Simulation summary

transition-state theory on r2SCAN+rVV10 gives H2 adsorbed on a full inhibitor layer of CF3COOH (bound by CF3COOH + OH* → C2O2F3* + H2O; 3.4 per nm²) on non-crystalline SiO$_2$ with 4.1 surface OH groups per square nanometer (1.45 nm² cell, gas at 10 Pa) (remark: this method missed its lab check on layers' densities and losses; one patch of a glass that a learned potential made; the slab has a lower form) a log10 of the equilibrium fractional coverage by the intact molecule, ignoring reactions (250 °C) of -7.4.
transition-state theory on optB88-vdW//r2SCAN+rVV10 gives the reaction [C4H9O3P]H* + Ru(EtCp)2 → [C4H9O3P]Ru(EtCp)* + EtCpH (Ru(EtCp)2 = bis(ethylcyclopentadienyl)ruthenium) at a full inhibitor layer of butylphosphonic acid (bound by BuPO3H2 → PC4H10O3* + ½ H2; 5.4 per nm²) on Co (0001), bare (1.47 nm² cell, gas at 10 Pa) (remark: not checked against measurements; from a constrained structure, not a true saddle; the final products' energy is unknown; with estimated vibrations) a log10 of the net rate per site in s⁻¹, ignoring competing reactions (150 °C) of -86.4, a log10 of the net rate per site in s⁻¹, ignoring competing reactions (250 °C) of -70.2 and a log10 of the net rate per site in s⁻¹, ignoring competing reactions (350 °C) of -59.1.
rev-vdW-DF2//r2SCAN+rVV10 predicts that the reaction [C6H6N]* + MoCl5 → Cl* + [C6H6N]MoCl4 at a full inhibitor layer of aniline (bound by aniline + OH* → C6H6N* + H2O; 3.8 per nm²) on disordered RuO$_2$ layer on Ru(0001), with 3.8 OH per nm² (a model of ruthenium's native oxide) (1.57 nm² cell) (remark: not checked against measurements; a structure isn't fully relaxed; from a constrained structure, not a true saddle; its electronic state is in doubt; one patch of a glass that a learned potential made) has a transition-state energy (relative to the separated reactants) of 0.31 eV.
rev-vdW-DF2//r2SCAN+rVV10 gives the reaction [C4H9O3P]* + MoCl5 → Cl* + [C4H9O3P]MoCl4* at a full inhibitor layer of butylphosphonic acid (bound by BuPO3H2 → PC4H10O3* + H*; 2.8 per nm²), less one molecule per cell, on wz-CoO(0001) with 5.7 bridging OH nm⁻², as a model of the native oxide on cobalt (1.40 nm² cell) (remark: not checked against measurements; a lower path may exist; from a constrained structure, not a true saddle; its electronic state is in doubt; the reference layer relaxed to a lower form; the top may be a constrained point on the way into the layer; this method nearly closes the oxide's gap) a transition-state energy (relative to the separated reactants) of -0.52 eV.
ωB97M-V//r2SCAN+rVV10 gives the reaction F* + Hf(MeCp)2Me(OMe) → Me* + Hf(MeCp)2F(OMe) (Hf(MeCp)2Me(OMe) = methoxo(methyl)bis(methylcyclopentadienyl)hafnium) on a-HfO$_2$ surface covered with fluorine at 6.7 atoms/nm² (1.19 nm² cell) (remark: not checked against measurements; one patch of a glass that a learned potential made; the slab has a lower form) a reaction energy (from the separated reactants to the adsorbed products) of -1.36 eV, a reaction energy (from the separated reactants to the separated products) of 0.15 eV and a desorption energy of the gaseous product of 1.51 eV.
transition-state theory on rev-vdW-DF2//r2SCAN+rVV10 gives the reaction Ru(cymene)(chd) → Ru(chd)* + cymene* (Ru(cymene)(chd) = (1,3-cyclohexadiene)(p-cymene)ruthenium) on bare Mo(110) (1.12 nm² cell, gas at 10 Pa) (remark: this method missed its lab check on sticking probabilities; a by-product's leaving isn't counted; a higher saddle may lie on the way; crowded by its periodic images; the adsorbed molecule has a nearly broken bond; the product can fall back, so it assumes a further step that takes 1 s; with estimated vibrations) a log10 of the net rate per site in s⁻¹, ignoring competing reactions (150 °C) of -18.4, a log10 of the net rate per site in s⁻¹, ignoring competing reactions (250 °C) of -14.6, a log10 of the net rate per site in s⁻¹, ignoring competing reactions (350 °C) of -11.9 and a log10 of the net rate per site in s⁻¹, ignoring competing reactions (450 °C) of -10.0.
RPBE//r2SCAN+rVV10 predicts that the reaction C7H18NO2Si* → C3H8N* + C4H10O2Si* at a full inhibitor layer of (3-aminopropyl)triethoxysilane (bound by APTES → SiC7H18NO2* + C2H5O*; 1.3 per nm²) on W (110), bare (1.48 nm² cell) (remark: r2SCAN+rVV10 missed its lab check on layers' densities and losses) has an activation barrier of 0.67 eV.
r2SCAN+rVV10 gives the reaction Ru(cymene)(chd) → C16H21Ru* + H* (by C-H scission, and then H2O leaves to the gas, taking the surface's OH with it; Ru(cymene)(chd) = (1,3-cyclohexadiene)(p-cymene)ruthenium) on Cu$_2$O(100) with 5.6 bridging OH/nm² (model of native copper oxide) (1.43 nm² cell) (remark: not checked against measurements; the gaseous product is hardly bound there) a reaction energy (from the separated reactants to the adsorbed products) of 0.08 eV.
transition-state theory on r2SCAN+rVV10 gives tetrakis(dimethylamido)hafnium adsorbed on a full inhibitor layer of benzoic acid (bound by PhCOOH + NH2* → C7H5O2* + NH3; 4.3 per nm²) on amorphous Si$_3$N$_4$ surface with 4.3 NH$_2$ nm⁻² and 4.3 NH nm⁻² (1.16 nm² cell) (remark: not checked against measurements; one patch of a glass that a learned potential made; the slab has a lower form; with estimated vibrations) a Arrhenius activation energy of molecular desorption (250 °C) of 0.65 eV, a log10 of the prefactor of molecular desorption in s⁻¹ (250 °C) of 19.1, a log10 of the rate constant of molecular desorption in s⁻¹ (150 °C) of 11.4 and a log10 of the rate constant of molecular desorption in s⁻¹ (250 °C) of 12.9.
transition-state theory on HSE06-D3(BJ)//r2SCAN+rVV10 predicts that the reaction O-[C3H9Si]* + ZnEt2 → O-ZnEt* + [C3H9Si]Et (ZnEt2 = diethylzinc) at a full inhibitor layer of (dimethylamino)trimethylsilane (bound by SiMe3(NMe2) + H* → SiC3H9* + C2H7N; 2.7 per nm²), less one molecule per cell, on non-crystalline Al$_2$O$_3$ with 7.2 surface OH groups per square nanometer (1.11 nm² cell, gas at 10 Pa) (remark: not checked against measurements; one patch of a glass that a learned potential made; the slab has a lower form; with estimated vibrations) has a log10 of the rate constant of the reaction from the adsorbed state in s⁻¹ (250 °C) of -10.8.
r2SCAN+rVV10 gives an inhibitor layer of benzoic acid (bound by PhCOOH → C7H5O2* + ½ H2) on bare (100) face of TiN (1.78 nm² cell, 0.6 molecules per nm²) (remark: its electronic state is in doubt) a mean length of the O-Ti bonds to the surface of 2.11 Å, a mean Bader charge of a molecule's largest adsorbed fragment of -0.84 e and a change in the cell's dipole moment from the uninhibited surface (positive if its positive end points outward) of -0.20 e Å.
transition-state theory on rev-vdW-DF2//r2SCAN+rVV10 gives tetrakis(dimethylamido)hafnium adsorbed on a full inhibitor layer of butanoic acid (bound by nPrCOOH → C4H7O2* + ½ H2; 6.1 per nm²) on Cu (111), bare (1.48 nm² cell, gas at 10 Pa) (remark: not checked against measurements; with estimated vibrations) a log10 of the equilibrium fractional coverage by the intact molecule, ignoring reactions (250 °C) of -11.2.
transition-state theory on optB88-vdW//r2SCAN+rVV10 gives the reaction [C4H9S]* + MoO2Cl2 → Cl* + [C4H9S]MoO2Cl at a full inhibitor layer of butanethiol (bound by BuSH → C4H9S* + ½ H2; 5.7 per nm²), less one molecule per cell, on bare Ir(111) (1.59 nm² cell, gas at 10 Pa) (remark: not checked against measurements; from a constrained structure, not a true saddle; the adsorbed precursor is ionized, so this holds only at about one per cell; the products lie above the transition state; the top may be a constrained point on the way into the layer; with estimated vibrations) a log10 of the rate constant of the reaction from the adsorbed state in s⁻¹ (400 °C) of 8.3.
r2SCAN+rVV10 gives the reaction Rh(acac)3 → Rh(acac)2* + acac* (Rh(acac)3 = tris(acetylacetonato)rhodium) at a full inhibitor layer of aniline (bound by aniline → C6H6N* + ½ H2; 1.9 per nm²) on bare Ru(0001) (1.57 nm² cell) (remark: not checked against measurements) a transition-state energy (relative to the separated reactants) of 1.21 eV, an activation barrier (from the adsorbed state) of 2.23 eV, a shift of the transition-state energy by the inhibitor (inhibited less uninhibited surface, each at its best site) of 4.67 eV and a reaction energy (from the separated reactants to the adsorbed products) of -0.35 eV.
transition-state theory on rev-vdW-DF2//r2SCAN+rVV10 predicts that the reaction Si3H8 → SiH2(SiH3)* + SiH3* on bare Ge(100), with buckled dimers (p(2×2)) (1.28 nm² cell, gas at 10 Pa) (remark: this method missed its lab check on sticking probabilities; a lower path may exist; with estimated vibrations) has a log10 of the net rate per site in s⁻¹, ignoring competing reactions (150 °C) of -5.0, a log10 of the net rate per site in s⁻¹, ignoring competing reactions (250 °C) of -4.2, a log10 of the net rate per site in s⁻¹, ignoring competing reactions (350 °C) of -3.7 and a log10 of the net rate per site in s⁻¹, ignoring competing reactions (450 °C) of -3.3.
optB88-vdW//r2SCAN+rVV10 gives the reaction O-H* + Hf(NMe2)4 → O-Hf(NMe2)3* + HNMe2 (with further changes of bonds; Hf(NMe2)4 = tetrakis(dimethylamido)hafnium) on GaN(0001), with OH on three in four of the top Ga atoms and H2O on the rest (1.05 nm² cell) (remark: not checked against measurements; other bonds change too; the gaseous product is hardly bound there; the polar slab has an unscreened field; the slab has a lower form) a reaction energy (from the separated reactants to the adsorbed products) of -2.47 eV.
optB88-vdW//r2SCAN+rVV10 gives the reaction Hf(NMe2)4 → C8H23HfN4* + H* (by C-H scission, on the surface's metal atoms; Hf(NMe2)4 = tetrakis(dimethylamido)hafnium) at a full inhibitor layer of ethanol (bound by EtOH → C2H5O* + ½ H2; 7.8 per nm²) on bare TaN(100) (cubic, distorted) (1.54 nm² cell) (remark: not checked against measurements; from a constrained structure, not a true saddle; its electronic state is in doubt; the ideal slab's distortion is peculiar to this cell) a transition-state energy (relative to the separated reactants) of 4.32 eV, an activation barrier (from the adsorbed state) of 5.10 eV and a shift of the transition-state energy by the inhibitor (inhibited less uninhibited surface, each at its best site) of 7.27 eV.
transition-state theory on r2SCAN+rVV10 gives H2 adsorbed on amorphous Ta$_2$O$_5$ with 4.7 OH/nm², functionalized by O-H* + MoOCl$_4$ → O-MoOCl$_3$* + HCl (1.27 nm² cell, gas at 10 Pa) (remark: not checked against measurements; one patch of a glass that a learned potential made; the precursor's own reaction is doubtful; the slab has a lower form) a log10 of the equilibrium fractional coverage by the intact molecule, ignoring reactions (250 °C) of -7.8.
transition-state theory on optB88-vdW//r2SCAN+rVV10 predicts that the reaction Mo(NtBu)2(NMe2)2 → MoC12H30N4(H)* (in which the surface's Si-H bond parts, with what it took from the surface in brackets; Mo(NtBu)2(NMe2)2 = bis(tert-butylimido)bis(dimethylamido)molybdenum) on Si(100)-2×1:H, with a single H on every dimer atom (2.36 nm² cell, gas at 10 Pa) (remark: r2SCAN+rVV10 missed its lab check on sticking probabilities; from a constrained structure, not a true saddle; other bonds change too; the product can fall back, so it assumes a further step that takes 1 s; with estimated vibrations) has a log10 of the net rate per site in s⁻¹, ignoring competing reactions (150 °C) of -8.6, a log10 of the net rate per site in s⁻¹, ignoring competing reactions (250 °C) of -9.9, a log10 of the net rate per site in s⁻¹, ignoring competing reactions (350 °C) of -10.8 and a log10 of the net rate per site in s⁻¹, ignoring competing reactions (450 °C) of -11.4.
optB88-vdW//r2SCAN+rVV10 gives the reaction HfCl4 → HfCl3* + Cl* at a full inhibitor layer of aniline (bound by aniline → C6H6N* + H*; 3.6 per nm²), less one molecule per cell, on bare CoSi2(111), ending in a Si-Co-Si trilayer (1.10 nm² cell) (remark: not checked against measurements; an unconfirmed saddle) a transition-state energy (relative to the separated reactants) of -1.04 eV, an activation barrier (from the adsorbed state) of 0.15 eV and a shift of the transition-state energy by the inhibitor (inhibited less uninhibited surface, each at its best site) of -0.22 eV.